Ga on As's site near the interface of pseudomorphic Al0.25Ga0.75As on GaAs(001), Al0.25Ga0.75As side of interface 1, d = 4.9 Å, NN = 1 Al + 3 Ga / HSE06 (remark: one site in one model; this method missed its lab check) / ET,vert(+1→0) − EV(GaAs): 0.20 eV / reorganisation energy released in charge state 0 after vertical charge transition from +1: 0.20 eV / ET,vert(0→+1) − EV(GaAs): -0.11 eV / reorganisation energy released in charge state +1 after vertical charge transition from 0: 0.12 eV / ΔQ (+1/0): 2.6 amu^½ Å